HISS + one-dimensional multiphonon theory with HSE06 coupling predicts that a ruthenium-for-hafnium substitution in monoclinic hafnium dioxide (overall spin moment 2 μB when the defect charge is +2, 3 μB when it is +1) (remark: a lower electronic state was found; the host also self-traps holes; such values missed their lab check badly, and real capture can be far faster) has a direct multiphonon capture cross-section at 300 K (hole capture at charge +1) of 4.8e-20 cm².